Relaxed structures from a DFT study of Ca on Al's site in GaAl7N8 (Cm)

They can include metastable forms and reference structures, such as a clean host or a free molecule. Learned potentials proposed many of the starting structures, and made any amorphous part.

A periodic cell (Al27CaGa4N32, charge -1), relaxed in r2SCAN with forces of up to 0.18 eV/Å left:
64
Lattice="-5.0094 -6.2314 -5.3961 5.0094 -6.2314 5.3961 -5.0098 -6.2314 5.3975" pbc="T T T"
Al -5.065 -7.796 -2.701
Al -2.472 -9.387 -1.825
N -4.377 -9.334 -1.843
N -4.723 -6.231 -1.793
Ca -2.466 -6.23 -1.805
Ga -10.008 -12.462 0.004
N -6.915 -12.461 0.018
Al -5.009 -12.462 0.004
N -6.956 -9.299 -0.036
Ga -5.011 -9.334 -0.009
N -1.901 -9.335 -0.001
Ga 0.018 -6.23 0.044
N -1.901 -3.124 -0.001
N -1.859 -6.231 0.316
Al -7.499 -10.853 0.873
N -4.376 -10.931 0.883
Al -2.503 -10.896 0.88
N 0.612 -10.871 0.926
N -4.4 -7.755 0.934
N 0.628 -7.842 0.943
N 0.629 -4.619 0.943
N 0.613 -1.59 0.925
Al -2.494 -7.8 0.974
Al -2.493 -4.661 0.973
N -6.795 -14.281 2.542
N -6.795 -10.642 2.542
Al -4.977 -14.063 2.668
N -1.954 -14.042 2.671
Al -4.977 -10.86 2.668
N -1.954 -10.882 2.671
Al -0.056 -10.897 2.697
Al -5.01 -7.779 2.714
Al 0.001 -7.798 2.712
Al 0.001 -4.662 2.711
N -1.89 -7.817 2.761
N -1.89 -4.644 2.761
N -4.402 -15.599 3.612
Al -2.522 -15.565 3.598
N -4.426 -12.462 3.553
Al -2.474 -12.462 3.594
Al -2.522 -9.358 3.597
N 0.632 -9.358 3.554
N -4.402 -9.324 3.612
Al 2.537 -9.304 3.572
N -4.368 -6.23 3.565
Al -2.476 -6.23 3.607
N 0.585 -6.23 3.598
Al 2.489 -6.23 3.603
Al -5.003 -15.573 5.401
N -1.957 -12.462 5.428
Al -0.053 -12.461 5.415
Al -5.003 -9.351 5.401
N -1.947 -9.392 5.359
Ga -0.002 -9.358 5.387
N 3.066 -6.229 5.393
Al -2.504 -14.017 6.322
Al -2.503 -10.906 6.321
N 0.61 -10.937 6.331
Al -2.489 -7.838 6.268
N 0.634 -7.761 6.279
Al 2.507 -7.794 6.277
N -1.893 -13.967 8.11
N -1.893 -10.956 8.109
Al -0.001 -10.912 8.11

A periodic cell (Al27CaGa4N32, charge +1, atomic moments summing to 1.4 μB), relaxed in r2SCAN with forces of up to 0.15 eV/Å left:
64
Lattice="-5.0094 -6.2314 -5.3961 5.0094 -6.2314 5.3961 -5.0098 -6.2314 5.3975" pbc="T T T"
Al -5.057 -7.78 -2.693
Al -2.512 -9.419 -1.796
N -4.393 -9.334 -1.841
N -4.618 -6.23 -1.791
Ca -2.361 -6.231 -1.791
N -6.92 -12.462 0.026
Al -5.009 -12.461 0.002
Ga -0.001 -12.462 0.001
Al 0.001 -9.35 0.001
N -6.963 -9.31 -0.028
Ga -5.019 -9.334 -0.01
N -1.907 -9.334 -0.007
N -1.907 -3.126 -0.007
N -1.829 -6.23 0.395
Al -7.531 -10.866 0.84
N -4.376 -10.928 0.882
Al -2.498 -10.906 0.883
N 0.604 -10.873 0.926
N 0.618 -7.842 0.937
N -4.407 -7.75 0.926
N 0.618 -4.618 0.937
N 0.603 -1.588 0.927
Al -2.532 -7.865 0.996
Al -2.532 -4.596 0.995
N -6.793 -14.308 2.539
N -6.794 -10.616 2.539
Al -4.924 -14.081 2.659
N -1.953 -14.036 2.675
N -1.952 -10.887 2.676
Al -0.047 -10.911 2.703
Al -4.926 -10.842 2.659
Al -5.011 -7.774 2.711
Al 0.002 -7.794 2.714
Al 0.002 -4.666 2.714
N -1.89 -7.802 2.752
N -1.89 -4.658 2.752
N -4.465 -12.461 3.549
N -4.4 -15.605 3.61
Al -2.517 -15.564 3.597
Al -2.471 -12.461 3.59
Al -2.517 -9.359 3.596
N 0.617 -9.358 3.554
N -4.4 -9.318 3.61
Al 2.498 -9.274 3.6
N -4.377 -6.23 3.565
Al -2.49 -6.23 3.614
N 0.582 -6.23 3.597
Al 2.48 -6.23 3.603
Ga -4.911 -12.462 5.441
N -1.966 -12.461 5.416
Al -0.059 -12.462 5.397
N -1.953 -9.381 5.368
Ga -0.009 -9.357 5.386
Al -5.008 -9.341 5.398
N 3.062 -6.23 5.387
Al -2.522 -7.826 6.235
Al -2.503 -14.017 6.312
Al -2.503 -10.905 6.312
N 0.602 -10.942 6.322
N 0.633 -7.763 6.278
Al 2.511 -7.786 6.279
N -1.897 -13.978 8.099
N -1.897 -10.945 8.099
Al -0.001 -10.918 8.107

A periodic cell (Al27CaGa4N32, charge +3), relaxed in r2SCAN with forces of up to 0.97 eV/Å left:
64
Lattice="-5.0094 -6.2314 -5.3961 5.0094 -6.2314 5.3961 -5.0098 -6.2314 5.3975" pbc="T T T"
Al -5.165 -7.836 -2.671
Ca -2.819 -6.384 -2.75
N -4.361 -9.311 -1.839
N -4.796 -6.242 -1.783
Al -2.515 -9.483 -1.59
N -1.572 -7.048 -0.512
N -6.934 -9.241 -0.053
N -6.948 -12.425 -0.008
Al -5.028 -12.446 0.009
Ga -0.046 -12.406 0.016
Ga -5.001 -9.32 0.011
N -1.928 -3.085 -0.024
Al -0.044 -3.12 -0.005
N -1.893 -9.546 0.143
Al 0.004 -9.403 0.078
Al -7.449 -10.746 0.836
N -4.426 -10.929 0.904
Al -2.529 -8.001 0.949
N 0.598 -7.828 0.933
N -4.368 -7.734 0.933
N 0.563 -4.628 0.923
Al -2.562 -11.018 0.962
N 0.682 -10.902 0.99
Al -2.619 -4.371 1.04
N 0.615 -1.573 0.967
N -6.807 -10.692 2.581
N -2.014 -14.057 2.66
N -1.919 -10.88 2.682
Al -4.98 -10.839 2.701
Al -0.07 -10.847 2.73
Al -5.026 -7.751 2.714
N -1.906 -7.761 2.701
Al 0.002 -7.76 2.715
Al 0.018 -4.658 2.712
N -1.891 -4.63 2.69
Al -4.721 -13.947 2.801
N -4.225 -12.35 3.539
Al -2.522 -9.384 3.518
Al 2.511 -9.311 3.548
Al -2.511 -6.171 3.521
Al -2.533 -15.556 3.619
Al -2.329 -12.424 3.63
N -4.395 -9.273 3.635
N 0.612 -9.316 3.569
N -4.391 -6.202 3.586
N 0.573 -6.206 3.609
Al 2.477 -6.218 3.595
N -4.427 -15.597 3.652
N -6.49 -13.981 3.789
Ga -4.786 -12.446 5.332
N -1.954 -9.386 5.339
Al -0.046 -12.461 5.429
Ga -0.02 -9.327 5.38
N 3.039 -6.263 5.389
N -1.945 -12.424 5.483
Al -2.718 -7.815 5.665
Al -2.501 -13.98 6.331
Al -2.534 -10.876 6.331
N 0.606 -10.927 6.331
Al 2.444 -7.765 6.27
N 0.533 -7.75 6.354
N -1.907 -13.958 8.104
N -1.919 -10.853 8.115
Al -0.036 -10.895 8.127

A periodic cell (Al27CaGa4N32, charge +3, atomic moments summing to 1.4 μB), relaxed in r2SCAN with forces of up to 0.17 eV/Å left:
64
Lattice="-5.0094 -6.2314 -5.3961 5.0094 -6.2314 5.3961 -5.0098 -6.2314 5.3975" pbc="T T T"
Al -5.18 -7.839 -2.68
Ca -2.862 -6.292 -2.623
N -4.361 -9.31 -1.842
N -4.904 -6.231 -1.796
Al -2.524 -9.492 -1.607
N -1.511 -7.717 -1.608
N -1.723 -6.934 -0.598
N -6.921 -9.245 -0.062
Al -5.023 -12.452 0.015
N -6.94 -12.423 0
Ga -0.035 -12.41 0.014
Ga -4.997 -9.325 0.015
N -1.924 -3.096 -0.026
Al -0.037 -3.122 -0.004
N -1.889 -9.515 0.122
Al 0.014 -9.393 0.05
Al -7.45 -10.746 0.833
Al -2.557 -11.001 0.947
N -4.415 -10.934 0.901
N 0.617 -7.843 0.936
N -4.358 -7.732 0.929
N 0.569 -4.63 0.926
N 0.675 -10.895 0.986
Al -2.515 -7.978 0.952
Al -2.614 -4.39 1.031
N 0.616 -1.572 0.975
N -2.033 -14.077 2.648
N -6.792 -10.66 2.556
N -1.955 -10.859 2.677
Al -4.975 -10.843 2.7
Al -0.112 -10.831 2.712
Al -5.021 -7.76 2.718
N -1.896 -7.76 2.693
Al 0.011 -7.768 2.713
N -1.878 -4.652 2.679
Al 0.021 -4.669 2.711
Al -4.683 -14.002 2.81
N -4.245 -12.38 3.548
Al -2.533 -9.364 3.532
Al 2.52 -9.308 3.545
Al -2.503 -6.185 3.532
N -4.384 -15.635 3.643
Al -2.514 -15.587 3.612
Al -2.3 -12.431 3.62
N -4.398 -9.28 3.637
N 0.613 -9.327 3.568
N -4.383 -6.215 3.585
N 0.582 -6.213 3.612
Al 2.486 -6.22 3.595
N -1.953 -9.378 5.347
Ga -4.723 -12.475 5.366
Al -0.064 -12.463 5.426
Ga -0.016 -9.334 5.379
N 3.045 -6.256 5.39
N -1.968 -12.428 5.492
Al -2.69 -7.805 5.746
Al -2.492 -13.998 6.34
Al -2.527 -10.872 6.337
N 0.609 -10.937 6.323
Al 2.45 -7.77 6.255
N 0.539 -7.76 6.356
N -1.898 -13.954 8.109
N -1.906 -10.85 8.117
Al -0.019 -10.909 8.124

A periodic cell (Al27CaGa4N32, atomic moments summing to 0.7 μB), relaxed in r2SCAN with forces of up to 0.23 eV/Å left:
64
Lattice="-5.0094 -6.2314 -5.3961 5.0094 -6.2314 5.3961 -5.0098 -6.2314 5.3975" pbc="T T T"
Al -5.073 -7.787 -2.695
Ca -2.406 -6.228 -1.86
Al -2.505 -9.421 -1.793
N -4.391 -9.333 -1.845
N -4.666 -6.229 -1.802
N -6.923 -12.46 0.028
Al -5.014 -12.459 0
N -1.957 -12.459 -0.002
Ga -0.006 -12.46 0.002
N -6.96 -9.3 -0.029
Ga -5.014 -9.325 -0.011
N -1.911 -9.335 0.002
Al -0.003 -9.338 0.009
N -1.911 -3.121 0.002
Al -0.003 -3.119 0.008
Ga 0.01 -6.228 0.051
N -1.877 -6.228 0.279
Al -7.53 -10.853 0.84
N -4.388 -10.926 0.884
Al -2.509 -10.897 0.888
N 0.599 -10.87 0.928
N -4.404 -7.753 0.932
N 0.623 -7.836 0.94
N 0.623 -4.62 0.94
N 0.599 -1.587 0.929
Al -2.504 -7.794 0.969
Al -2.504 -4.661 0.968
N -6.791 -14.334 2.525
N -6.793 -10.589 2.527
Al -4.938 -14.071 2.668
N -1.964 -14.036 2.679
N -1.963 -10.884 2.68
Al -0.062 -10.902 2.701
Al -4.943 -10.849 2.669
Al -5.007 -7.77 2.71
Al -0.01 -7.793 2.706
Al -0.01 -4.664 2.707
N -1.899 -7.811 2.757
N -1.899 -4.646 2.756
N -4.409 -15.604 3.616
Al -2.524 -15.569 3.596
N -4.454 -12.46 3.552
Al -2.486 -12.46 3.596
Al -2.525 -9.352 3.596
N 0.619 -9.355 3.55
N -4.409 -9.317 3.615
Al 2.506 -9.271 3.601
N -4.373 -6.229 3.573
Al -2.482 -6.228 3.605
N 0.578 -6.229 3.596
Al 2.476 -6.229 3.607
N -1.952 -12.46 5.416
Al -0.041 -12.46 5.401
N -1.95 -9.389 5.367
Ga -0.004 -9.364 5.385
Al -2.521 -7.835 6.233
Al -2.51 -14.008 6.312
Al -2.51 -10.913 6.312
N 0.605 -10.937 6.328
N 0.621 -7.762 6.278
Al 2.5 -7.79 6.283
N -1.895 -13.967 8.1
N -1.894 -10.953 8.1
Al 0.004 -10.919 8.106

A periodic cell (Al27CaGa4N32, charge +2, atomic moments summing to 2.2 μB), relaxed in r2SCAN with forces of up to 0.16 eV/Å left:
64
Lattice="-5.0094 -6.2314 -5.3961 5.0094 -6.2314 5.3961 -5.0098 -6.2314 5.3975" pbc="T T T"
Al -5.065 -7.831 -2.723
Al -2.503 -9.433 -1.788
N -4.383 -9.333 -1.839
N -4.712 -6.23 -1.795
Ca -2.395 -6.231 -1.783
N -6.908 -12.462 0.033
N -6.955 -9.305 -0.027
Ga -5.011 -9.335 -0.011
N -1.9 -9.336 -0.001
N -1.9 -3.124 -0.002
N -1.841 -6.23 0.39
Al -7.528 -10.865 0.825
N -4.381 -10.925 0.889
Al -2.495 -10.909 0.876
N 0.606 -10.876 0.922
N -4.401 -7.753 0.922
N 0.619 -7.838 0.938
N 0.618 -4.622 0.938
N 0.606 -1.584 0.923
Al -2.526 -7.87 1.003
Al -2.526 -4.59 1.003
N -6.804 -14.309 2.538
N -6.805 -10.615 2.538
Al -4.93 -14.075 2.663
N -1.959 -14.023 2.684
N -1.958 -10.9 2.684
Al -0.055 -10.861 2.673
Al -4.931 -10.848 2.663
Al -4.997 -7.769 2.711
Al 0.012 -7.79 2.719
Al 0.012 -4.671 2.719
N -1.881 -7.801 2.755
N -1.881 -4.659 2.754
N -4.404 -15.6 3.605
Al -2.514 -15.572 3.6
N -4.49 -12.462 3.555
Al -2.522 -12.461 3.588
Al -2.514 -9.351 3.6
N 0.626 -9.358 3.558
N -4.404 -9.323 3.604
Al 2.506 -9.259 3.608
N -4.366 -6.23 3.568
Al -2.478 -6.23 3.618
N 0.594 -6.23 3.597
Al 2.489 -6.23 3.598
Al -5 -15.578 5.397
Ga -4.918 -12.461 5.446
N -1.966 -12.461 5.396
N -1.946 -9.386 5.369
Ga -0.001 -9.357 5.385
Al -4.999 -9.344 5.397
Ga -5.008 -6.23 5.388
Al 0.012 -6.23 5.393
N 3.063 -6.23 5.385
Al -0.068 -12.462 5.452
Al -2.519 -7.827 6.221
Al -2.502 -14.017 6.311
Al -2.502 -10.906 6.311
N 0.609 -10.939 6.318
N 0.628 -7.766 6.285
Al 2.514 -7.782 6.272
N -1.884 -13.977 8.09
N -1.884 -10.945 8.09
Al 0.012 -10.923 8.107

A periodic cell (Al27CaGa4N32, charge -1), relaxed in r2SCAN with forces of up to 0.17 eV/Å left:
64
Lattice="-5.0094 -6.2314 -5.3961 5.0094 -6.2314 5.3961 -5.0098 -6.2314 5.3975" pbc="T T T"
Al -5 -7.776 -2.703
N -4.37 -9.343 -1.873
Al -2.492 -9.342 -1.825
N -4.418 -6.223 -1.79
Al -2.5 -6.232 -1.736
Al -2.475 -3.111 -1.734
N -6.878 -9.087 -0.157
Ga -5.001 -9.31 -0.029
N -1.96 -9.329 -0.029
Al -0.051 -9.335 -0.009
Ga -0.012 -6.237 0.007
Al 0.004 -3.106 0.011
N -1.957 -6.254 0.061
N -1.895 -3.086 0.063
Ca -7.465 -10.921 0.91
N -4.447 -10.94 0.925
Al -2.498 -10.898 0.902
N 0.31 -10.865 0.924
Al -2.518 -7.809 0.909
N 0.618 -7.827 0.915
N -4.391 -7.742 0.934
Al -2.491 -4.666 0.917
N 0.605 -4.641 0.92
N 0.624 -1.577 0.917
N -6.91 -14.002 2.696
Al -5.009 -14.012 2.703
N -1.881 -13.981 2.662
N -1.958 -10.899 2.728
Al -0.06 -10.899 2.716
Al -5.007 -7.79 2.703
N -1.885 -7.838 2.659
Al 0.007 -7.804 2.691
N -1.899 -4.67 2.713
Al -0.001 -4.671 2.7
Al -4.975 -10.908 2.767
N -6.797 -10.908 3.024
N -4.422 -15.573 3.592
Al -2.504 -15.528 3.552
N -4.36 -12.49 3.584
Al -2.482 -12.468 3.614
N 0.626 -9.351 3.568
N -4.395 -9.318 3.619
Al -2.509 -9.34 3.61
Al -2.471 -6.285 3.558
N -4.381 -6.234 3.556
N 0.615 -6.233 3.556
Al 2.499 -6.231 3.569
N -1.788 -6.503 5.236
Al 0.004 -12.455 5.409
N -1.894 -12.414 5.411
N -1.95 -9.398 5.405
Ga -0.006 -9.351 5.405
Al 0.036 -6.282 5.364
N 3.002 -6.239 5.367
Ga 4.962 -6.235 5.385
Al -2.494 -13.971 6.283
Al -2.512 -10.91 6.312
N 0.628 -10.934 6.324
Al -2.486 -7.83 6.275
N 0.629 -7.779 6.334
Al 2.502 -7.772 6.306
N -1.898 -14.026 8.097
N -1.884 -10.906 8.095
Al 0.016 -10.906 8.101

A periodic cell (Al27CaGa4N32, charge +1, atomic moments summing to 1.4 μB), relaxed in r2SCAN with forces of up to 0.23 eV/Å left:
64
Lattice="-5.0094 -6.2314 -5.3961 5.0094 -6.2314 5.3961 -5.0098 -6.2314 5.3975" pbc="T T T"
Al -4.995 -7.778 -2.7
N -4.377 -9.345 -1.865
Al -2.49 -9.352 -1.822
N -4.416 -6.228 -1.789
Al -2.51 -6.254 -1.738
Al -2.488 -3.095 -1.727
N -6.862 -9.015 -0.183
Ga -4.946 -9.304 -0.029
N -1.961 -9.342 -0.016
Al -0.062 -9.303 -0.023
Al -4.992 -6.215 0.015
Ga -0.007 -6.23 0.008
Al 0.009 -3.119 0.013
N -1.95 -6.25 0.051
N -1.889 -3.099 0.056
Ca -7.415 -10.893 0.862
N -4.485 -10.939 0.919
Al -2.526 -10.898 0.904
N 0.309 -10.869 0.921
Al -2.511 -7.801 0.911
N 0.614 -7.828 0.921
N -4.392 -7.742 0.936
Al -2.49 -4.672 0.917
N 0.61 -4.645 0.927
N 0.62 -1.583 0.92
N -6.911 -14.011 2.701
Al -5.009 -14.011 2.702
N -1.877 -13.981 2.675
N -1.948 -10.899 2.705
Al -5.007 -7.794 2.707
N -1.886 -7.834 2.668
Al 0.005 -7.804 2.7
N -1.902 -4.672 2.728
Al 0.002 -4.677 2.701
Al -4.967 -10.91 2.765
Al -0.046 -10.901 2.753
N -6.818 -10.909 2.996
Al -2.531 -15.531 3.5
Al -2.492 -6.284 3.532
N -4.425 -15.577 3.598
N -4.366 -12.485 3.581
Al -2.483 -12.463 3.608
N 0.626 -9.35 3.57
N -4.401 -9.329 3.615
Al -2.509 -9.341 3.605
N -4.388 -6.232 3.559
N 0.612 -6.238 3.569
Al 2.501 -6.227 3.574
N -1.801 -6.52 5.243
N -1.885 -12.42 5.4
N -1.942 -9.394 5.394
Ga 0.003 -9.356 5.409
Al 0.058 -6.294 5.365
Ga 4.967 -6.269 5.373
N 3.006 -6.229 5.383
Al -2.52 -13.922 6.325
Al -2.513 -10.907 6.317
N 0.631 -10.932 6.329
Al -2.501 -7.858 6.305
N 0.636 -7.78 6.335
Al 2.512 -7.786 6.307
N -1.9 -14.026 8.103
N -1.891 -10.91 8.097
Al 0.005 -10.907 8.096

A periodic cell (Al27CaGa4N32, charge +3), relaxed in r2SCAN with forces of up to 0.92 eV/Å left:
64
Lattice="-5.0094 -6.2314 -5.3961 5.0094 -6.2314 5.3961 -5.0098 -6.2314 5.3975" pbc="T T T"
Al -5.036 -7.81 -2.71
N -4.458 -9.356 -1.813
Al -2.544 -9.373 -1.834
N -4.446 -6.248 -1.784
Al -2.652 -6.535 -1.667
Ca -7.826 -10.768 -0.064
N -2.002 -9.309 -0.046
Al -0.145 -9.302 0.024
N -1.948 -6.266 -0.014
N -1.905 -3.142 0.013
Al 0.01 -3.145 0.016
Ga -4.774 -9.429 0.071
Al -2.527 -4.726 0.834
N -4.239 -11.036 0.882
Al -2.349 -10.926 0.928
N 0.245 -10.863 0.936
N 0.639 -7.856 0.918
Al -2.534 -7.819 0.92
N 0.593 -4.67 0.935
N 0.606 -1.623 0.934
N -4.421 -7.753 0.968
N -6.556 -9.418 1.143
N -6.542 -10.125 2.236
Al -4.753 -10.898 2.63
N -1.867 -7.895 2.636
N -6.934 -14.04 2.676
Al -5.056 -14.001 2.693
N -1.904 -13.982 2.651
Al -0.054 -10.907 2.733
Al 0.015 -7.822 2.707
N -1.933 -4.704 2.695
Al -0.021 -4.695 2.705
N -1.956 -10.934 2.78
Al -5.008 -7.733 2.774
Al -2.711 -15.54 2.961
Al -2.423 -6.396 3.519
N -4.407 -15.588 3.635
N -4.438 -12.468 3.56
Al -2.526 -12.49 3.631
Al -2.502 -9.374 3.622
N 0.647 -9.374 3.574
N -4.423 -9.331 3.61
N -4.312 -6.205 3.616
N 0.572 -6.241 3.575
Al 2.445 -6.116 3.649
Al 2.491 -9.146 3.657
N -1.799 -6.463 5.272
Ga -4.993 -12.476 5.404
N -1.928 -12.53 5.425
Al -0.041 -12.48 5.431
N -1.965 -9.411 5.404
Ga -0.028 -9.38 5.409
Al 0.033 -6.3 5.393
Ga 4.953 -6.295 5.418
N 3.047 -6.239 5.382
Al 2.503 -7.749 6.228
N 0.605 -10.964 6.341
Al -2.524 -10.929 6.309
Al -2.511 -7.826 6.257
N 0.638 -7.831 6.353
Al -2.528 -13.897 6.525
Al -0.032 -10.953 8.114
N -1.909 -10.878 8.094
N -1.887 -13.828 8.251

A periodic cell (Al27CaGa4N32, charge +3, atomic moments summing to 1.4 μB), relaxed in r2SCAN with forces of up to 0.12 eV/Å left:
64
Lattice="-5.0094 -6.2314 -5.3961 5.0094 -6.2314 5.3961 -5.0098 -6.2314 5.3975" pbc="T T T"
Al -5.033 -7.799 -2.715
Al -2.528 -9.364 -1.864
N -4.445 -9.346 -1.828
N -4.439 -6.238 -1.796
Al -2.637 -6.494 -1.698
N -2.031 -9.287 -0.063
Al -0.165 -9.293 0.006
N -1.939 -6.242 -0.034
N -1.898 -3.141 0.011
Ca -7.846 -10.846 0.091
Ga -4.65 -9.377 0.066
Al -2.52 -4.713 0.842
N -4.261 -11.011 0.894
Al -2.312 -10.921 0.928
N 0.128 -10.868 0.913
N 0.648 -7.862 0.912
Al -2.511 -7.78 0.912
N 0.601 -4.663 0.93
N 0.608 -1.613 0.929
N -4.388 -7.719 0.953
N -6.575 -9.473 1.256
N -6.7 -10.308 2.244
N -1.857 -7.887 2.623
N -6.927 -14.027 2.667
Al -5.047 -13.996 2.692
N -1.906 -13.99 2.659
Al -4.77 -10.869 2.659
Al -0.067 -10.902 2.728
Al 0.016 -7.818 2.708
N -1.923 -4.704 2.7
Al -0.014 -4.69 2.704
N -1.967 -10.931 2.791
Al -4.997 -7.754 2.752
Al -2.687 -15.551 3.042
Al -2.427 -6.391 3.515
N -4.41 -15.59 3.639
N -4.438 -12.458 3.556
Al -2.529 -12.488 3.629
Al -2.501 -9.361 3.625
N 0.647 -9.37 3.569
N -4.397 -9.319 3.612
N -4.323 -6.215 3.605
N 0.579 -6.237 3.565
Al 2.445 -6.127 3.635
Al 2.492 -9.171 3.666
N -1.785 -6.489 5.243
Ga -4.992 -12.467 5.397
N -1.918 -12.532 5.422
Al -0.027 -12.462 5.419
Al -4.991 -9.367 5.403
N -1.956 -9.415 5.406
Ga -0.026 -9.371 5.412
Al 0.036 -6.297 5.383
N 3.011 -6.256 5.375
Ga 4.915 -6.313 5.394
Al -2.502 -7.828 6.247
Al 2.493 -7.765 6.24
N 0.613 -10.954 6.338
Al -2.516 -10.927 6.305
N 0.635 -7.819 6.353
Al -2.526 -13.881 6.512
Al -0.02 -10.951 8.111
N -1.901 -10.886 8.092
N -1.887 -13.859 8.237

A periodic cell (Al27CaGa4N32, atomic moments summing to 0.7 μB), relaxed in r2SCAN with forces of up to 0.19 eV/Å left:
64
Lattice="-5.0094 -6.2314 -5.3961 5.0094 -6.2314 5.3961 -5.0098 -6.2314 5.3975" pbc="T T T"
Al -4.996 -7.771 -2.703
N -4.378 -9.344 -1.869
Al -2.492 -9.347 -1.818
N -4.422 -6.226 -1.787
Al -2.509 -6.229 -1.748
Al -2.485 -3.121 -1.738
N -6.848 -8.996 -0.191
Ga -0.041 -12.461 0
Ga -4.938 -9.305 -0.025
N -1.966 -9.334 -0.02
Al -0.06 -9.343 0
Al -4.996 -6.213 0.013
Ga -0.017 -6.234 0.005
Al 0.001 -3.112 0.01
N -1.958 -6.251 0.054
N -1.896 -3.097 0.058
Ca -7.395 -10.888 0.834
N -4.467 -10.94 0.921
Al -2.5 -10.903 0.907
N 0.378 -10.864 0.919
Al -2.514 -7.803 0.909
N 0.608 -7.829 0.918
N -4.394 -7.738 0.941
Al -2.494 -4.67 0.916
N 0.603 -4.645 0.926
N 0.617 -1.583 0.917
N -6.915 -14.009 2.704
Al -5.016 -14.011 2.707
N -1.879 -13.979 2.674
N -1.945 -10.899 2.717
Al -0.038 -10.9 2.707
Al -5.011 -7.794 2.714
N -1.888 -7.836 2.668
Al 0.003 -7.811 2.699
N -1.905 -4.672 2.73
Al -0.002 -4.677 2.702
Al -4.988 -10.91 2.77
N -6.821 -10.911 2.973
Al -2.535 -15.527 3.503
Al -2.494 -6.289 3.541
N -4.428 -15.575 3.602
N -4.365 -12.488 3.582
Al -2.487 -12.455 3.607
N 0.623 -9.353 3.573
N -4.399 -9.327 3.617
Al -2.512 -9.35 3.606
N -4.388 -6.235 3.562
N 0.611 -6.239 3.562
Al 2.499 -6.232 3.582
N -1.787 -6.534 5.239
N -1.89 -12.418 5.405
N -1.947 -9.398 5.401
Ga -0.002 -9.357 5.407
Al 0.064 -6.296 5.366
N 3.005 -6.239 5.379
Al -2.525 -13.926 6.326
Al -2.518 -10.908 6.321
N 0.627 -10.933 6.335
Al -2.504 -7.852 6.304
N 0.634 -7.786 6.341
Al 2.509 -7.781 6.304
N -1.902 -14.029 8.103
N -1.894 -10.911 8.1
Al 0.004 -10.909 8.105

A periodic cell (Al27CaGa4N32, charge +2, atomic moments summing to 0.7 μB), relaxed in r2SCAN with forces of up to 0.19 eV/Å left:
64
Lattice="-5.0094 -6.2314 -5.3961 5.0094 -6.2314 5.3961 -5.0098 -6.2314 5.3975" pbc="T T T"
Al -5.005 -7.776 -2.695
N -4.375 -9.343 -1.869
Al -2.488 -9.35 -1.821
N -4.428 -6.228 -1.786
Al -2.53 -6.26 -1.729
N -6.856 -9.018 -0.196
Ga -4.914 -9.305 -0.033
N -1.965 -9.339 -0.014
Al -0.064 -9.316 -0.019
N -1.955 -6.247 0.05
Ga -0.011 -6.229 0.007
N -1.898 -3.099 0.048
Al -0.001 -3.118 0.009
Ca -7.396 -10.908 0.864
N -4.49 -10.94 0.915
Al -2.51 -10.898 0.908
N 0.352 -10.868 0.922
Al -2.511 -7.8 0.91
N 0.607 -7.832 0.919
N -4.392 -7.744 0.937
Al -2.499 -4.668 0.905
N 0.606 -4.641 0.924
N 0.606 -1.579 0.921
N -6.918 -13.999 2.702
Al -5.016 -14.009 2.701
N -1.889 -13.987 2.68
N -1.957 -10.9 2.713
Al -0.05 -10.903 2.741
Al -5.018 -7.798 2.705
N -1.89 -7.827 2.68
Al 0.007 -7.806 2.698
N -1.907 -4.668 2.723
Al 0.002 -4.675 2.699
Al -4.954 -10.906 2.761
N -6.822 -10.91 2.996
Al -2.553 -15.537 3.476
Al -2.524 -6.269 3.481
N -4.435 -15.575 3.596
N -4.377 -12.48 3.576
Al -2.49 -12.464 3.612
N 0.616 -9.351 3.57
N -4.407 -9.331 3.613
Al -2.514 -9.344 3.606
N -4.4 -6.233 3.557
N 0.615 -6.238 3.561
Al 2.506 -6.224 3.567
Al 2.504 -9.317 3.668
N -1.78 -6.555 5.205
Al 0.006 -12.451 5.414
N -1.895 -12.428 5.404
N -1.948 -9.374 5.397
Ga 0.003 -9.36 5.41
Al 0.125 -6.288 5.358
Ga 4.954 -6.254 5.378
N 2.993 -6.232 5.38
Al -2.537 -13.911 6.334
Al -2.518 -10.906 6.313
N 0.623 -10.936 6.329
Al -2.533 -7.884 6.335
N 0.63 -7.779 6.333
Al 2.51 -7.788 6.306
N -1.907 -14.032 8.099
N -1.897 -10.904 8.092
Al -0.004 -10.905 8.094

A periodic cell (Al27CaGa4N32, charge +2, atomic moments summing to 2.2 μB), relaxed in r2SCAN with forces of up to 0.24 eV/Å left:
64
Lattice="-5.0094 -6.2314 -5.3961 5.0094 -6.2314 5.3961 -5.0098 -6.2314 5.3975" pbc="T T T"
Al -5.002 -7.783 -2.7
N -4.373 -9.344 -1.863
Al -2.487 -9.358 -1.828
N -4.419 -6.226 -1.797
Al -2.529 -6.298 -1.717
N -6.879 -9.047 -0.169
Ga -4.954 -9.3 -0.037
N -1.958 -9.347 -0.014
Al -0.061 -9.282 -0.04
Al -4.995 -6.216 0.014
N -1.939 -6.24 0.05
Ga 0.005 -6.229 0.015
Ga -0.044 -0.054 -0.04
N -1.881 -3.106 0.053
Ca -7.401 -10.911 0.914
N -4.513 -10.938 0.917
Al -2.549 -10.895 0.897
N 0.286 -10.869 0.922
Al -2.509 -7.8 0.911
N 0.616 -7.83 0.921
N -4.39 -7.744 0.928
Al -2.49 -4.67 0.924
N 0.617 -4.644 0.926
N 0.618 -1.576 0.921
N -6.907 -14.009 2.697
Al -5.003 -14.016 2.697
N -1.88 -13.984 2.674
N -1.962 -10.9 2.691
Al -5.004 -7.79 2.7
N -1.886 -7.832 2.668
Al 0.005 -7.8 2.696
N -1.897 -4.671 2.728
Al 0.009 -4.676 2.7
Al -4.917 -10.906 2.77
Al -0.069 -10.9 2.777
N -6.802 -10.908 3.066
Al -2.53 -15.537 3.5
Al -2.497 -6.275 3.517
N -4.423 -15.578 3.594
N -4.372 -12.486 3.582
Al -2.486 -12.47 3.606
N 0.625 -9.352 3.561
N -4.402 -9.324 3.617
Al -2.509 -9.336 3.601
N -4.389 -6.229 3.556
N 0.616 -6.239 3.568
Al 2.506 -6.219 3.563
Al 2.504 -9.279 3.685
N -1.808 -6.514 5.239
N -1.885 -12.424 5.392
N -1.937 -9.386 5.386
Ga 0.006 -9.36 5.409
Al -4.992 -9.349 5.415
Al 0.068 -6.294 5.356
N 3.006 -6.222 5.384
Al -2.521 -13.922 6.321
Al -2.508 -10.907 6.311
N 0.634 -10.933 6.323
Al -2.509 -7.869 6.311
N 0.635 -7.779 6.325
Al 2.514 -7.786 6.31
N -1.896 -14.025 8.096
N -1.886 -10.907 8.09
Al 0.006 -10.904 8.088
